Calculated properties

* thermal ALD of iridium from (ethylcyclopentadienyl)(1,3-cyclohexadiene)iridium(I) and O2 on Ir(100), doses: 10 Pa for 2 s then 100 Pa for 10 s, with 5 s purges, chd: 1,3-cyclohexadiene: a mean-field microkinetic model on r2SCAN+rVV10//rev-vdW-DF2 (worse than guessing on published processes) (remark: this model missed its lab check; the model has no sink for the precursor's carbon, so any that stays limits growth; self-limited growth) net growth per cycle (GPC) of Ir at 200 °C 3.7 atoms/nm², net growth per cycle (GPC) of Ir at 300 °C 3.1 atoms/nm², net growth per cycle (GPC) of Ir at 400 °C 2.3 atoms/nm²